Computed values

m-HfO2, Bi_Hf, charge 0, spin 1/2, about C1 symmetry, nucleus: O with 3 Hf at 2.15 to 2.23 Å and 1 Bi at 2.29 Å, 2.29 Å from the atom with the most spin; PBEsol on HSE06 geometries (remark: this charge is never the stable one); a_iso(¹⁷O) -17.4 MHz; ¹⁷O anisotropic hfi parameter (A∥ − a)/2 -12.9 MHz; oxygen-17 quadrupole coupling constant (QCC) -1.65 MHz; Voronoi spin population of the atom 0.085 electrons
H-passivated 2×1 Si(100) surface with each dimer atom capped by a single H, one impact of a neutral 25 eV Ne atom, normal incidence, impact parameter 1.92 Å to Si (1.2 Å below the top) and 0.14 Å to another Si (2.5 Å below the top), slab at 0 K, depths below the host's highest atom, negative above it; r2SCAN molecular dynamics (remark: one trajectory, not a mean); shortest projectile–atom distance in the 0.8 fs snapshot 2.86 angstrom; shortest projectile–atom distance in the 5 fs snapshot 2.73 angstrom; shortest projectile–atom distance in the 9.2 fs snapshot 2.74 angstrom; shortest projectile–atom distance in the 13.5 fs snapshot 2.50 angstrom; shortest projectile–atom distance in the 17.8 fs snapshot 2.16 angstrom; shortest projectile–atom distance in the 22.4 fs snapshot 1.56 angstrom
Ge, Pd_Ge, total magnetic moment 0 μB for q = 0 and 1 μB for q = -1; r²SCAN (remark: the spin is unsure; the carrier changes its orbital on the way; other motions may carry the capture; such barriers missed their lab check, and real ones can be far lower); Marcus activation energy for electron capture by the defect in charge state 0 0.02 eV
(100) face of β-ZrF4, ligand transfer F* + In(CH3)3 → CH3* + InF(CH3)2, which hands CH3 to a top Zr atom (originally bonded to 6 F), surface area of 1.54 nm² per cell; ωB97M-V//r2SCAN+rVV10 (remark: r2SCAN+rVV10 missed its lab check on barriers; a lower path may exist; a more strongly bound state lies off this path); overall activation barrier including product desorption (maximum energy increase from any state to a subsequent one) 2.15 eV
glassy InGaZnO4, Ga atom (with a share of the trapped electrons; neighbours O at 1.85, 1.87 and 1.91 Å; nearest metal In at 2.68 Å; 3.06 Å from the defect) at an O vacancy holding one H (charge -1; as H on metal; the missing O was bonded to 1 In, 2 Ga and 1 Zn; nearest metals Zn at 1.9 Å, Ga at 1.9 Å, In at 2.5 Å, Ga at 2.9 Å and Ga at 3.1 Å); LAK ΔSCF on r2SCAN geometries (remark: not checked against measurements; a learned potential made the glass; it may ionize in a larger cell; metals trap two of the electrons, and in HSE06 such forms are almost never as stable as charge +1; includes a lasting rearrangement of the glass; without the cell's charged background, about 0.2 eV higher per unit of positive charge); Ga 2p core-level binding energy shift relative to the Ga average in the defect-free film -0.86 eV
α-cristobalite SiO2(101) with 4.9 single silanols per nm², reaction O-H* + SiMe2(OMe)2 → O-SiMe2(OMe)* + MeOH (first ligand exchange), 1.63 nm² cell; HSE06-D3(BJ)//r2SCAN+rVV10; calculated initial band gap E_g of the thin slab with its surface states 7.75 eV; slab HOMO energy vs. vacuum before reaction -9.20 eV; vacuum-aligned lowest empty level of the slab before the surface reaction -1.44 eV; calculated transition-state bandgap of the thin slab with surface states included 6.60 eV; calculated thin-slab E_g including surface states after reaction and desorption of any gaseous byproduct 6.98 eV; vacuum-aligned highest occupied eigenvalue of the slab in the final state without any gas-phase product -8.00 eV
beta-N4Si3, nearest-neighbor Si_N–C_N pair, -1 charge state, spin-1/2, at N sites with 3 and 3 Si neighbors at average distances of 1.73 and 1.73 Å respectively, near-C1 symmetry; HSE06 (remark: this charge is never the stable one); summed spin population Σρ(C) 0.08 electrons; summed spin population Σρ(N) 0.27 electrons; summed spin population Σρ(Si) 0.64 electrons
amorphous ternary oxide containing gallium and zinc in a mole ratio of 1 to 2, O atom (of a hydroxyl; neighbours Ga at 1.97 Å (which has 4 O), Zn at 1.98 Å (4 O); H at 0.979 Å; 0.98 Å from the defect) at interstitial H (charge +1; as a hydroxyl; nearest metals Zn at 2.3 Å, Ga at 2.4 Å, Ga at 2.8 Å, Zn at 3.0 Å and Zn at 3.1 Å); r2SCAN with half a core hole (remark: such values missed their lab check; a learned potential made the glass; includes a lasting rearrangement of the glass); E_onset(with defect) − E_onset(without defect) for the same atom's O K-edge absorption 2.12 eV; change in oxygen K-edge X-ray absorption centroid energy from that of the same atom without the defect 1.06 eV
beta-Ga2O3, nearest-neighbor Li_Ga–Fe_Ga pair, charge +1, spin 3, on the Ga site with 4 O at a mean 1.84 Å and the Ga site with 6 O at a mean 2.00 Å, about C1 symmetry, nucleus: O with 3 Ga at 1.85 to 2.01 Å, 5.79 Å from the atom with the most spin; r2SCAN on HSE06 geometries (remark: in a test radical the isotropic part was over 25% off the all-electron value); a_iso(¹⁷O) -7.75 MHz; ¹⁷O anisotropic hfi parameter (A∥ − a)/2 -5.33 MHz
GaN, Mo_i, charge +1, spin 1/2, about C3v symmetry, nucleus: N with 4 Ga at 1.92 to 2.20 Å and 1 Mo at 2.25 Å, 2.25 Å from the atom with the most spin, mean of 3 alike; HSE06; l = 1 component of the spin population in the atom's PAW sphere 0.024 electrons
elementary step *N2H4 → 2 *NH2 on Mo(321) in the presence of 3.6 preadsorbed N(CH3)2 species per nm², in-plane cell area 1.11 nm²; harmonic transition-state theory on r2SCAN+rVV10//rev-vdW-DF2 (remark: the same calculation in rev-vdW-DF2 missed its lab check on clean surfaces' barriers; any barrier to entering the layer is left out); log₁₀ of the reaction probability per gas-surface collision at 300 °C, without blocking by the layer 0.0
BAs (F-43m) with Ge on 6.25% of the As sites (2.3×10²¹ cm⁻³), periodic array of neutral dopants, at the undoped r2SCAN lattice, no spin-orbit coupling; TASK on r2SCAN geometries (remark: not checked against measurements; the Fermi level is uncertain); hole Fermi energy measured down from the top of the valence band 0.625 eV; E_C − E_F 2.097 eV
a-In–Ga–Zn–O with cation ratio In:Ga:Zn = 3:2:1, O atom (of a hydroxyl; neighbours In at 2.16 Å (which has 6 O), In at 2.30 Å (5 O), In at 2.37 Å (6 O); H at 0.979 Å; 0.98 Å from the defect) at interstitial H (charge +1; as a hydroxyl; nearest metals In at 2.5 Å, In at 2.5 Å, In at 2.6 Å, In at 3.1 Å and Ga at 3.3 Å); r2SCAN with half a core hole (remark: such values missed their lab check; a learned potential made the glass); E_onset(with defect) − E_onset(without defect) for the same atom's O K-edge absorption 2.16 eV; change in oxygen K-edge X-ray absorption centroid energy from that of the same atom without the defect 1.58 eV
Pd at the Σ5 (001) twist grain boundary in fcc Rh, Rh substitutional site, 1.1 Å off the boundary plane, 1 solute/0.72 nm²; r²SCAN (remark: this method missed its lab check); energy of the segregated solute minus that of the solute on a substitutional site in bulk Rh -0.16 eV
rhombohedral YOF (R-3m), interstitial Ag; r²SCAN; net atomic charge of Ag from Bader analysis, defect charge state +2 0.95 e; net atomic charge of Ag from Bader analysis, defect charge state +1 0.63 e; net atomic charge of Ag from Bader analysis, defect charge state -1 -0.41 e
Si-H bond scission in SiH2(SiH3)-H by HF2⁻ and NH4⁺ in aqueous solution (model of silicon), associative mechanism, 3 additional explicit waters, preformed etchant complex at 1 mol/L; r2SCAN-D4/SMD//B3LYP-D4 (remark: this method missed its lab check); Gibbs energy change ΔG for forming the prereaction complex from the separated reactants at 25 °C 32.4 kJ mol⁻¹; free energy of TS1 (Si–F formation with H transfer) relative to the isolated reactants at 25 °C 69.7 kJ mol⁻¹; free energy ΔG of the reaction intermediate referenced to infinitely separated reactants (adduct, 25 °C) 65.8 kJ mol⁻¹; ΔG(separated reactants → TS2) for Si–H bond cleavage with transfer of H at 25 °C 65.8 kJ mol⁻¹; free energy of the product complex with respect to the isolated reactants at 25 °C -46.7 kJ mol⁻¹
monoclinic O2Zr (P21/c, #14), substitutional vanadium on the Zr site, charge -1, spin 1, about C1 symmetry, nucleus: V with 7 O at 2.02 to 2.33 Å, part of the defect and with the most spin; HSE06; Voronoi spin population of the atom 1.893 electrons; spin-up minus spin-down s occupation in the atom's PAW sphere 0.010 electrons; l = 1 component of the spin population in the atom's PAW sphere 0.013 electrons; atomic d spin population ρ_d (PAW sphere) 1.838 electrons
TiO–CH3CH(CH3)O bond cleavage in adsorbed TiO(CH3CH(CH3)O), leaving TiO* and CH3CH(CH3)O*, on the N/Ti-terminated (100) surface of TiN; rev-vdW-DF2 (remark: this method puts whole depositions too far uphill); reaction energy with each species adsorbed separately 1.43 eV
reaction Ni(CH2CHCH2)Cp(g) + 8 H2O2(g) → Ni(s) + 8 CO2(g) + 13 H2(g); rev-vdW-DF2 (remark: this method missed its lab check, putting depositions too far uphill); ΔE_el for the reaction -21.47 eV; Δ_rG at 200 °C, p_i = 1 bar for every gas -30.39 eV; Δ_rG at 300 °C, p_i = 1 bar for every gas -31.75 eV; Δ_rG at 400 °C, p_i = 1 bar for every gas -33.13 eV
isolated Ti adatom on Cu(111) under 3% biaxial compressive strain; transition-state theory on r2SCAN+rVV10 (remark: not checked against measurements; only a scale, as the barrier is under 3 kT); single-path hopping rate in the most favorable direction at 25 °C 1.4e+12 s⁻¹; single-path hopping rate in the most favorable direction at 100 °C 1.5e+12 s⁻¹; single-path hopping rate in the most favorable direction at 250 °C 1.5e+12 s⁻¹; single-path hopping rate in the most favorable direction at 400 °C 1.6e+12 s⁻¹
Si–N bond cleavage by aqueous NH2O⁻ in the silicon nitride cluster model SiF3-N(SiH3)2, associative attack at 1 molar etchant, with 3 more water molecules included explicitly; ωB97M-V/SMD//B3LYP-D4 (remark: this method missed its lab check; ωB97M-V's Si-N barriers are far below those from measured etch rates); effective activation Gibbs energy at 25 °C (maximum rise above the lowest preceding minimum, reactants included) 42.8 kJ mol⁻¹; log10(k_Eyring/s⁻¹) per bond at 25 °C with 1 mol/L etchant 5.3
tetragonal HfO2:La,Nb (P42/nmc, 6.25% La and 6.25% Nb relative to all cations), ε_xx = ε_yy = 0% referred to the polar phase's (001) plane, this phase's own lowest-energy orientation, one SQS realization, Hf28La2Nb2O64; LDA (remark: the same calculation in r2SCAN+rVV10 missed its lab check; the tetragonal cell is distorted, and is tetragonal only on average); total energy difference with respect to the Pca2_1 ferroelectric film 38.6 meV per formula unit
amorphous ternary oxide containing indium and zinc in a mole ratio of 1 to 3, O atom (neighbours Zn at 1.90 Å (which has 3 O), Zn at 2.01 Å (4 O), Zn at 2.02 Å (4 O), Zn at 2.04 Å (4 O); 2.41 Å from the defect) at an O vacancy (charge +2; the missing O was bonded to 4 Zn; nearest metals Zn at 1.9 Å, Zn at 2.1 Å, Zn at 2.4 Å, Zn at 2.9 Å and Zn at 2.9 Å), broadening width 1 eV, energies corrected to reproduce the experimental peak in ZnO; LAK with a full core hole on r2SCAN geometries (remark: such values missed their lab check; a learned potential made the glass); photon energy at which the O K-edge absorption cross section first reaches 0.25 Mb 531.80 eV; E_centroid (O K-edge XAS, 528–548 eV) 538.58 eV; O K-edge XAS peak position (1st of 4 peaks) 534.6 eV; hν at the 2nd of 4 O K-edge absorption maxima 539.8 eV; O K-edge XANES peak position (peak 3 of 4) 542.7 eV; O K-edge XAS peak position (4th of 4 peaks) 547.0 eV
AlNi (Pm-3m, #221), P randomly substituted for Al, concentration 6% on the aluminum sublattice, 2.8 per 100 sites overall; PBEsol; N(E_F) 0.38 states/(eV atom)
uncovered (111) face of iridium, band of the twist of CH2 bonded to two C (mixed with the bend of CH bonded to two C and Ru; wag of CH2 bonded to C and Ir; the lower in wavenumber of 2 such; one mode per cell) at the reacting site after the step Ru(EtCp)2 → C14H17Ru* + H* (Ru(EtCp)2 dissociates at a C-H bond of an ethyl's CH3), in-plane cell area of 1.0 nm²; r2SCAN+rVV10 (remark: the product may have lower forms); fraction of the band's vibrational character from the assigned motion 26 %
Hf (P63/mmc, #194), solute Cr atoms; optB86b-vdW on r2SCAN geometries (remark: the same calculation in r2SCAN missed its lab check); Q_int (equilibrium, from the most stable site) 1.48 eV
AsGa, Ir_Ga, charge 0, spin 1, about Cs symmetry, nucleus: Ga with 4 As at 2.45 to 2.49 Å, 3.99 Å from the atom with the most spin, mean of 2 alike; DD-PBE0 on HSE06 geometries (remark: the ground state is unsure; the isotropic part lacks core polarization); isotropic hf interaction constant a of ⁶⁹Ga 39.1 MHz; dipolar hyperfine coupling T(⁶⁹Ga) (A∥ = A_iso + 2T) 2.07 MHz
atomic hydrogen adsorbed on the Si-terminated (10-12) surface of NbSi2 with 7.8 preadsorbed CH3 per nm², in-plane cell area 1.53 nm²; RPBE//rev-vdW-DF2 (remark: the same calculation in rev-vdW-DF2 missed its lab check on clean surfaces; the surface itself rearranges; may include a further rebuilding of the surface); E_form (ref. H2(g)) -0.47 eV; weakening of adsorption relative to the clean surface (positive if weaker) -0.15 eV
AsB (F-43m, #216), Ge_As substitutional defect at a 90° Shockley partial with As core, Burgers vector 1/6⟨112⟩, line along ⟨110⟩, glide plane (111), core structure: glide set, with the double-period reconstruction, one defect per 13.5 Å of line; dielectric-dependent r2SCAN hybrid on r2SCAN geometries (remark: the same calculation in r2SCAN missed its lab check in Si; the clean core has a lower form, which was corrected for; includes the potential of a charged line, which depends on the cell); E_b to the dislocation (q = -1, E_b > 0 attractive) 1.20 eV
4H-CSi (P63mc, #186), nearest-neighbor Sc_Si–As_Si pair, lowest-energy structure taken separately for each charge; HSE06 (remark: not checked against measurements); lowest eigenvalue of the elastic dipole tensor in charge state +1, with the Fermi level at the VBM (positive for lattice expansion) 9.0 eV; intermediate principal component of the defect elastic dipole in charge state +1, Fermi energy at the valence-band maximum, positive for a defect that expands the host 19.1 eV; highest principal component of the elastic dipole tensor, P_max (charge state +1, Fermi level at the valence band maximum, positive for expansion of the host) 19.7 eV
O vacancy with added NH near the interface of amorphous Al2O3 on amorphous InGaZnO4, 6.4 Å from interface 1 on the amorphous InGaZnO4 side; HSE06 (remark: one site in one model; the passivant doesn't stay bonded at the defect; its depth differs with its charge; this method missed its lab check); A_iso(14N) of the atom with the highest spin population, q = +3 22.8 MHz
α-quartz GeO2, nearest-neighbor Y_Ge–P_Ge pair, charge +1, spin 1/2, about C1 symmetry, nucleus: O with 1 Ge at 1.71 Å and 1 Y at 2.06 Å, 2.87 Å from the atom with the most spin; HSE06 (remark: a lower, rearranged state exists); l = 1 component of the spin population in the atom's PAW sphere 0.039 electrons